DFT results

[DFT (PBEsol)] η-Ni2Nb3Si: ΔEf = -0.4 eV/atom
[r²SCAN+rVV10] KY2CuS4 [Cmcm]: ΔEf = -1.9 eV/atom
[r²SCAN+rVV10] orthorhombic Ho2Te3 [Fddd]: ΔEf = -1.7 eV/atom
[r²SCAN+rVV10] chalcostibite CuSbS2: ΔEf = -0.3 eV/atom [expt.: formation enthalpy = -119 kJ/mol (298 K, EMF)]
[r2SCAN meta-GGA] orthorhombic Ni2As [Cmc2_1]: ΔEf = -0.2 eV/atom
[r2SCAN meta-GGA] InTaO4 [Cmmm]: ΔEf = -2.6 eV/atom
[r²SCAN+rVV10] Ga3O3N [R-3m]: ΔEf = -1.7 eV/atom
[r²SCANh] LuBi24Ga7O48 [Cm]: ΔEf = -1.4 eV/atom